Simulation summary

* low-density amorphous InGaZnO4 (5.53 g/cm³), In atom (bonded to 5 O; to 6 O without the defect; 3.65 Å from the defect) at an O vacancy (charge 0; the missing O was bonded to 2 In and 2 Zn; nearest metals In at 1.6 Å, In at 1.9 Å, Zn at 2.4 Å, Zn at 3.1 Å and Ga at 3.6 Å): HSE06 on r2SCAN geometries (remark: such values missed their lab check, which had only other elements; a learned potential made the glass) ¹¹⁵In NMR quadrupolar coupling parameter C_Q -335 MHz
* amorphous SiO2 film surface with an areal OH density of 4.1/nm², reaction [C2H3O2]* + MoO2Br2 → Br* + [C2H3O2]MoO2Br at a full inhibitor layer of acetic acid (bound by AcOH + OH* → C2H3O2* + H2O; 3.4 per nm²), 1.45 nm² surface unit cell, gas-phase pressure of 10 Pa: transition-state theory on optB88-vdW//r2SCAN+rVV10 (remark: not checked against measurements; a higher saddle may lie on the way; an unconfirmed saddle; one patch of a glass that a learned potential made; the slab has a lower form; with estimated vibrations) log10(k/s⁻¹) from the adsorbed state at 400 °C -0.4
* bare β-Si3N4(0001), etch step HCl(g) → Cl (on 1 Si) + H (on 1 N) (HCl splitting its H-Cl bond, starting over Si and N), 1.50 nm² cell: RPBE//r2SCAN+rVV10 (remark: not checked against measurements; the surface is metastable, as it has a lower form) adsorption energy E_ads before reaction (negative = exothermic) -0.19 eV, ΔE (separated reactants → product) -2.89 eV
* O_int inside the layer in free-standing BiOCl monolayer: dielectric-dependent range-separated hybrid r2SCAN (remark: a further charge may be stable; a charge is only barely stable) ground-state charge for electron chemical potential at midgap 0.00 e, highest stable charge state 2 e, lowest stable charge state -1 e
* interstitial Ru atom in OSG (SiCOH) with two methyl groups per three Si atoms, charge state 0, averaged over the lowest-energy site in each cell: HSE06 on r2SCAN geometries (remark: not checked against measurements; the glass is a bond-switching model) formation energy with μ_Ru set to the energy of an isolated Ru atom -1.37 eV
* gaseous CHClBrI, name: bromochloroiodomethane: binary-encounter-Bethe (BEB) theory on Hartree-Fock orbitals with an ωB97M-V threshold (remark: not checked against measurements) peak electron-impact total ionization cross section (TICS) 14.0 Å², electron energy E_max at peak ionization cross section 64 eV
* gaseous Rh(MeCp)(C2H4), name: (ethylene)(methylcyclopentadienyl)rhodium: ωB97X-D3(BJ) Rh Hirshfeld charge 0.30 e, net Hirshfeld charge on the C₅H₄Me ligand -0.08 e, Hirshfeld charge on the C2H4 ligand -0.22 e
* reaction NiO(Cp)* → Ni(Cp)* + O* on Ni(111): r2SCAN+rVV10//rev-vdW-DF2 (remark: this method puts whole depositions too far uphill) energy of reaction with all species adsorbed separately -0.06 eV
* Ge (Fd-3m) with Tl on 0.781% of the Ge sites (3.4×10²⁰ cm⁻³), periodic array of neutral dopants, at the undoped r2SCAN lattice, no spin-orbit coupling, conduction band edge taken at L: LAK on r2SCAN geometries (remark: not checked against measurements) ΔEC on doping, lowest sublevel of the split edge 0.015 eV, spectral weight of the lowest level of the split conduction band edge 86 %, conduction band edge shift ΔEc on doping (second-lowest split level) 0.089 eV, spectral weight of the second-lowest sublevel of the split CBM 11 %
* La_Hf–V_O pair at the 180° domain wall lying in the (010) plane of the polar o-phase (Pca2₁) of Hf0.5Zr0.5O2, with the tetragonal pattern reversed and the polar layers in register, which is locally Pbca, cations ordered in planes that alternate along c, charge +1, defect at (0, 0, 0) and (-0.25, -0.25, 0.25) of the non-polar parent's cell, 3-fold O site, one defect per 53 Å² of wall: r2SCAN on r2SCAN+rVV10 geometries (remark: not checked against measurements; uncorrected for its images' field, which can attract the wall; the defect changes its form as the wall passes) abs(ΔE) between the two domains 0.000 eV
* a 2-atom W cluster on Si(100)-(2×1), with one F on each dimer atom, lowest form found, including any reaction with the surface: rev-vdW-DF2 (remark: the same calculation in r2SCAN+rVV10 missed its lab check; an atom lies within the surface; it reacts with the surface, and a lower structure may well be missing) average adatom–adatom binding energy per atom of the cluster, isolated-adatom reference (positive = attractive) 1.11 eV, energy per atom relative to the bulk metal 2.66 eV, average energy per atom needed to remove all atoms of the cluster from the surface to vacuum as free atoms 6.07 eV
* the sublimation Al2(NEt2)2H4(s) → Al2(NEt2)2H4(g), molecular crystal, space group P21/c, 2 formula units per primitive cell: r2SCAN-D4//rev-vdW-DF2 (remark: the same calculation in rev-vdW-DF2 missed its lab check on differences between like compounds) static-lattice sublimation energy 83.2 kJ/mol, solid-to-gas enthalpy change at 298 K 79.3 kJ/mol, D4 London dispersion contribution to the sublimation energy (no vibrations) 51.9 kJ/mol
* amorphous indium gallium zinc oxide with an atomic ratio of In:Ga:Zn = 4:1:1, O atom (bonded to 2 In and 1 Ga; 2.07 Å from the defect) at an O vacancy (charge +2; the missing O was bonded to 3 In and 1 Ga; nearest metals Ga at 2.1 Å, In at 2.5 Å, In at 2.5 Å, In at 2.6 Å and Zn at 2.8 Å): r2SCAN (remark: not checked against measurements; a learned potential made the glass; without the cell's charged background, about 0.2 eV higher per unit of positive charge; with the core hole its sign may differ) initial-state O 1s core-level binding energy shift relative to the O average in the defect-free film 0.45 eV, initial-state O 1s core-level shift (CLS) from the same atom's binding energy in the pristine structure 0.55 eV
* the gas-phase dissociative ionization e⁻ + SnH2Br → SnHBr + H⁺ + 2 e⁻: r2SCAN-D4//ωB97X-D3(BJ) (remark: not checked against measurements) reaction threshold energy from thermochemistry at 0 K 15.30 eV
* dissociation of adsorbed PtCl2(CO) into adsorbed PtCl(CO) and an adsorbed Cl atom on Si-terminated PtSi(011) (axes b < a < c): optB88-vdW//rev-vdW-DF2 (remark: the same calculation in rev-vdW-DF2 missed its lab check; the saddle is mainly another motion than the bond's breaking; further bonds break past the saddle) transition-state energy relative to the adsorbed reactant 0.01 eV
* HF/InAs(110), clean surface, adsorbed as the whole molecule, 0.64 per square nanometre: rev-vdW-DF2//r2SCAN+rVV10 (remark: the same calculation in r2SCAN+rVV10 missed its lab check) E_slab+ads − E_slab − E_ads,free -0.47 eV
* ferroelectric orthorhombic ZrO2, B_O center, 4a site, nearest neighbours 4 Zr + 3 O, d_avg = 2.35 Å: DD-RSH-CAM (remark: this charge state isn't settled) d_min(B–O), q = +3 1.45 Å, magnitude of the B displacement from its lattice site for defect charge +3 1.52 Å, d_min(B–O), q = +1 1.48 Å, magnitude of the B displacement from its lattice site for defect charge +1 1.11 Å, d_min(B–Zr), q = -3 2.13 Å, magnitude of the B displacement from its lattice site for defect charge -3 0.13 Å
* dissociation of adsorbed Co(CH2CHCH)(CO)3 into adsorbed Co(CO)3 and CH2CHCH on the Si-terminated CoSi2(111) surface: RPBE//rev-vdW-DF2 (remark: this method puts whole depositions too far uphill) energy of reaction with all species adsorbed separately -0.68 eV
* gaseous ZrCl2(OCH2CF3), name: dichloro(2,2,2-trifluoroethoxo)zirconium: ωB97M-V//ωB97X-D3(BJ) (remark: not checked against measurements) IE_ad (rearranged cation structure) 6.85 eV
* Al(CH3)2Cl2 + TaCl4 → Ta(CH3)Cl4 + Al(CH3)Cl2 reaction with all species adsorbed on Al-terminated Al3Ta(110): RPBE//rev-vdW-DF2 (remark: the program warned about an electronic state; the saddle is only one stage's, and another may be higher; DFT didn't follow the whole path; further bonds break past the saddle) activation barrier from reactants adsorbed at infinite separation 2.53 eV
* amorphous indium gallium zinc oxide with an atomic ratio of In:Ga:Zn = 2:2:1, O atom (bonded to 2 In, 1 Ga and 1 Zn; 2.66 Å from the defect) at interstitial H (charge -1; as H on metal; nearest metals In at 1.7 Å, Ga at 2.5 Å, Ga at 2.6 Å, Ga at 3.3 Å and Ga at 3.3 Å): r2SCAN (remark: such values missed their lab check; a learned potential made the glass; the structure isn't a minimum in HSE06; usually not the lowest form at this charge) ¹⁷O quadrupole coupling C_Q (eQV_zz/h) -2.34 MHz, quadrupolar asymmetry parameter ηQ 0.60
* monoclinic HfO2 (space group P21/c), (Sn_Hf–C_O) defect complex, charge +4, at a 3-fold site of O, C1 symmetry, local vibrational mode: the highest of 3, mainly a stretch of O-C: HSE06 at r2SCAN's lattice (remark: its lab check passed, but had no case like this) harm. freq. 1567 cm⁻¹
* one W atom on free-standing pristine graphene, at 6% biaxial tension: rev-vdW-DF2 on r2SCAN+rVV10 geometries (remark: the same calculation in r2SCAN+rVV10 missed its lab check) Eb at the lowest-energy site, relative to the free atom (positive = bound) 1.63 eV, ETS (through-sheet penetration, free atom = 0) 0.59 eV
* AlMe3 adsorbed on a free monolayer of MoS2, coverage 0.72 per nm², intact: r2SCAN+rVV10 sum of the net atomic Bader charges over the adsorbate 0.02 e, VL shift upon adsorption 0.24 eV